{"compound": "RbVWBr6", "space_group": "P312", "method": "r²SCAN+U+rVV10", "ρ [g cm⁻³]": 4.39, "energy relative to competing phases [meV per atom]": 26}
{"compound": "Ba2InBSe5", "space_group": "Pm", "method": "DFT (r2SCAN)", "ρ [g cm⁻³]": 4.84, "cohesion energy [eV atom⁻¹]": 4.17}
{"compound": "AuIn3Bi", "space_group": "R3m", "method": "DFT (r2SCAN)", "ρ [g cm⁻³]": 8.27, "cohesion energy [eV atom⁻¹]": 2.69, "electronic density of states at the Fermi level N(EF) [per eV per atom]": 0.344}
{"compound": "La2TeI2", "space_group": "R-3m", "method": "r²SCAN+rVV10", "ρ [g cm⁻³]": 5.71, "energy relative to competing phases [meV per atom]": 32, "cohesion energy [eV atom⁻¹]": 4.48, "electronic density of states at the Fermi level N(EF) [per eV per atom]": 0.24}
{"compound": "URh2In", "space_group": "I4/mmm", "method": "DFT (r2SCAN)", "ρ [g cm⁻³]": 12.49, "energy relative to competing phases [meV per atom]": 34, "cohesion energy [eV atom⁻¹]": 5.27, "electronic density of states at the Fermi level N(EF) [per eV per atom]": 0.86}
{"compound": "LiAgF4", "space_group": "I-4", "method": "DFT (r2SCAN)", "ρ [g cm⁻³]": 3.74, "energy relative to competing phases [meV per atom]": 71, "cohesion energy [eV atom⁻¹]": 3.14}
{"compound": "NbVC2", "space_group": "I4_1/amd", "method": "DFT (r2SCAN)", "ρ [g cm⁻³]": 6.80, "energy relative to competing phases [meV per atom]": 102, "cohesion energy [eV atom⁻¹]": 7.10, "electronic density of states at the Fermi level N(EF) [per eV per atom]": 0.40}
{"compound": "Cu2B2S3", "space_group": "P31m", "method": "DFT-PBE", "ρ [g cm⁻³]": 3.85, "energy relative to competing phases [meV per atom]": 51, "cohesion energy [eV atom⁻¹]": 4.36}
{"compound": "ReCoOsB2", "space_group": "Imm2", "method": "DFT (r2SCAN)", "ρ [g cm⁻³]": 15.49, "energy relative to competing phases [meV per atom]": 197, "cohesion energy [eV atom⁻¹]": 6.64, "electronic density of states at the Fermi level N(EF) [per eV per atom]": 0.55}
{"compound": "Rh2Ga", "space_group": "P-62m", "method": "DFT-PBE", "ρ [g cm⁻³]": 10.35, "cohesion energy [eV atom⁻¹]": 4.95, "electronic density of states at the Fermi level N(EF) [per eV per atom]": 1.34}
{"compound": "Gd2BeO4", "space_group": "Pna2_1", "method": "DFT (r2SCAN)", "ρ [g cm⁻³]": 8.09, "energy relative to competing phases [meV per atom]": 82, "cohesion energy [eV atom⁻¹]": 6.74}
{"compound": "half-Heusler GdPdBi", "method": "r²SCAN+rVV10", "ρ [g cm⁻³]": 10.46, "energy relative to competing phases [meV per atom]": -128, "cohesion energy [eV atom⁻¹]": 4.78}
{"compound": "MnNiAs", "space_group": "Pnma", "method": "r²SCAN+rVV10", "ρ [g cm⁻³]": 7.63, "cohesion energy [eV atom⁻¹]": 4.22, "electronic density of states at the Fermi level N(EF) [per eV per atom]": 0.246}
{"compound": "KScH2As2O8", "space_group": "C2/c", "method": "r²SCAN+rVV10", "ρ [g cm⁻³]": 3.20, "energy relative to competing phases [meV per atom]": 1, "cohesion energy [eV atom⁻¹]": 4.71}
{"compound": "Au2BiI", "space_group": "P3m1", "method": "DFT (r2SCAN)", "ρ [g cm⁻³]": 9.69, "energy relative to competing phases [meV per atom]": 207, "cohesion energy [eV atom⁻¹]": 2.57, "electronic density of states at the Fermi level N(EF) [per eV per atom]": 0.60}
{"compound": "Ti4Be4Al", "space_group": "Immm", "method": "DFT (r2SCAN)", "ρ [g cm⁻³]": 3.59, "electronic density of states at the Fermi level N(EF) [per eV per atom]": 0.507}